Calculated properties

- silanol-terminated SiO₂ (α-cristobalite, (101) face) with 4.9 single ≡Si–OH sites per nm², Sb atom (in I2Sb; bonded to 2 I, and to O of the surface) of the adsorbed product of the step O-H* + SbI3 → O-SbI2* + HI, surface concentration Γ = 0.61 nm⁻²: r²SCAN+rVV10 (remark: the product may have lower forms) shortest Sb–I bond 2.74 angstrom, maximum bond distance r_max(Sb–I) 2.81 angstrom, d(Sb–O_surf) 1.94 angstrom, vertical position with respect to the top non-H surface atom prior to adsorption 1.2 angstrom
- IrSi [Pnma], dissolved Fe, rich limits set by the pure elements or spontaneous vacancies, ignoring other compounds: optB86b-vdW on r²SCAN geometries (remark: the same calculation in r2SCAN missed its lab check; this route is in doubt) activation energy for Ir-vacancy-mediated diffusion at equilibrium under Ir-rich conditions, referenced to the most stable site 4.17 eV, equilibrium activation energy for diffusion by the Ir vacancy mechanism, relative to its most stable site (Si-rich limit) 2.88 eV
- clean RuO₂(110) surface, ordered monolayer of the amine C4H11N (R-NH2 → RNH2*, R = butyl), molecules packed at 5.1 per nm², 2 to a cell: rev-vdW-DF2 (remark: not checked against measurements; r2SCAN+rVV10's magnetism here may be an artefact; without spin, though the layer may be magnetic) reaction energy per molecule relative to the uncoated surface and gas-phase molecules (negative = favorable) -1.68 eV, area-normalised energy of reaction between the uncoated substrate and the vapour (negative when exothermic) -8.6 eV/nm²
- a-In-Zn-O (cation ratio In:Zn = 1:3), O atom (of those within 4 Å) whose 1s level changes most at an O vacancy (charge 0): r²SCAN with a full core hole (remark: such values missed their lab check; a learned potential made the glass; most sites may ionize in a larger cell; some sites aren't minima in HSE06; some sites include a lasting rearrangement of the glass) maximum signed shift among 27 sites of the O K-edge NEXAFS onset from that of the same atom in the defect-free cell 0.34 eV, 1σ width of the distribution of O K-edge absorption onset shifts over 27 sites 0.26 eV, O K-edge onset shift relative to the same atom without the defect, averaged over the 3 sites bonded to 2 In and 2 Zn -0.33 eV, O K-edge onset shift relative to the same atom without the defect, averaged over the 4 sites bonded to 3 In and 1 Zn -0.45 eV, O K-edge onset shift relative to the same atom without the defect, averaged over the 11 sites bonded to 1 In and 3 Zn -0.20 eV, edge-onset shift of the O K-edge X-ray absorption, same atom with versus without the defect, mean over 7 sites bonded to 4 Zn -0.15 eV
- gas-phase ion-pair formation e⁻ + SnH3(OSiMe3) → SnH3⁻ + OSiMe3⁺ (rearranged) + e⁻: CCSD(T)//ωB97X-D3(BJ) (remark: not checked against measurements) reaction threshold energy from thermochemistry at 0 K 8.30 eV
- wurtzite AlN [P63mc], Ge on Al's site next to Mg on Al's site, charge -1, spin 1/2, about C1 symmetry, nucleus: Al with 4 N at 1.86 to 1.91 Å, 3.15 Å from the atom with the most spin: PBEsol on HSE06 geometries (remark: this charge is never the stable one) ²⁷Al C_Q 2.28 MHz, site spin magnetisation (Voronoi-cell integration) 0.009 electrons
- a-Ga-Zn-O (cation ratio Ga:Zn = 1:5), Ga atom (neighbours O at 1.90, 1.91, 1.92, 1.94 and 2.16 Å; nearest metal Zn at 2.75 Å; 4.41 Å from the defect) at an O vacancy (charge +1; the missing O was bonded to 1 Ga and 3 Zn; nearest metals Ga at 1.7 Å, Zn at 2.0 Å, Zn at 2.6 Å, Zn at 2.8 Å and Ga at 3.2 Å): HSE06 on r²SCAN geometries (remark: a learned potential made the glass; this form is never the stable one in HSE06) s-like net spin within the atom's PAW radius 0.001 electrons, p component of the local spin magnetization in the PAW sphere 0.002 electrons, l = 2 spin population in the atom's PAW augmentation sphere 0.001 electrons
- otherwise uncovered (001) face of silicon in its 2×1 reconstruction, band of the symmetric Si-H stretch of SiH2 bonded to two Ge (one mode per cell) at the reacting site before the step SiH2* → SiH* + H* (bridging neighbouring atoms of two dimers in one row (Ge and Ge)), cell area 2.4 nm²: rev-vdW-DF2 (remark: not checked against measurements) absolute IR intensity A per cell (E-field perpendicular to the surface) 36 km/mol